DFT results

Within rMS-RPBEl, tetragonal Mg2LiNi [P4/mmm] (lattice fixed to that of Mg2PdNi) is found to have a magnetic moment of 0.0 Bohr magnetons per atom. Within r2SCAN, tetragonal LaCoSi [P4/nmm] is found to have a magnetic moment of 0.1 Bohr magnetons per atom. Within HSE06, Cu2NiSiSe4 [Fmm2] is found to have a magnetic moment of 0.0 Bohr magnetons per atom. monoclinic Na2AuCoO4 [Cm] ((100) biaxial strain, ε = -0.75%) was studied in PBEsol (remark: doubtful: it relaxed to a cell whose proportions differ from the given one's by over 8%), where its magnetic moment equals 0.0 Bohr magnetons per atom. MnFe2Ga [Fm-3m] was studied in PBEsol (remark: not the ground state), where its magnetic moment equals 0.5 Bohr magnetons per atom. Within LDA (VWN), TiMnAlGa [I4/mmm] is found to have a magnetic moment of 0.6 Bohr magnetons per atom. Within HSE06, Sm2ZnAl [P4/mmm] is found to have a magnetic moment of 2.7 Bohr magnetons per atom. tetragonal VAu4 [I4/m] was studied in BEEF-vdW (remark: not the ground state), where its magnetic moment equals 0.5 Bohr magnetons per atom. In experiments on it, the saturation moment per atom is 0.184 μB (Ni4Mo type). Within r2SCAN, tetragonal MnFeGa [I4mm] is found to have a magnetic moment of 2.0 Bohr magnetons per atom. orthorhombic CoMnB [Fmmm] was studied in HSE06, where its magnetic moment equals 1.7 Bohr magnetons per atom. Within LDA, VSnS2Se2 [P-3m1] (-2% biaxial strain in the (0001) plane) is found to have a magnetic moment of 0.1 Bohr magnetons per atom. orthorhombic V2Ru2PtAu3 [Fmmm] was studied in LDA, where its magnetic moment equals 0.2 Bohr magnetons per atom. Within PBEsol, MoCo2Au2 [P-3m1] is found to have a magnetic moment of 0.4 Bohr magnetons per atom. Fe4RuIrAl6 [I4/mmm] was studied in HSE06, where its magnetic moment equals 0.8 Bohr magnetons per atom. Within PBEsol, SrCrF6 [P312] is found to have a magnetic moment of 0.2 Bohr magnetons per atom. rhombohedral BiFeO3 [R3c] (-3% biaxial strain in the (0001) plane, other dimensions held) was studied in PBEsol0, where its magnetic moment equals 0.0 Bohr magnetons per atom. As measured, BiFeO3 (perovskite) has a saturation moment per atom of 0.01 μB (in a saturating field, 5 K, weak ferromagnetism of canted antiferromagnet, epitaxial film, SQUID magnetometry).